Compound; Symmetry; Theory; V/N [Å^3/atom]
W2Os; P4_2/mnm, no. 136; r²SCAN; 15.4
CaTi2VSb4; Fmmm, no. 69; r²SCAN; 22.0